Computed values

HSE06 gives tetragonal LaPaO4 [I4_1/a] a volume of 14.0 Å³/atom.

r²SCAN gives orthorhombic TaSi2 [Fddd] a mean linear thermal expansion at 300 K in the full quasi-harmonic approximation by r2SCAN of 6.8 10⁻⁶/K and a share of the positive part of the expansion at 300 K that modes with a negative Grüneisen parameter cancel, by r2SCAN of 0.00 %. In experiments on TaSi2 (P6222), the linear thermal expansion coefficient is 8.9 10⁻⁶/K (293 to 1273 K).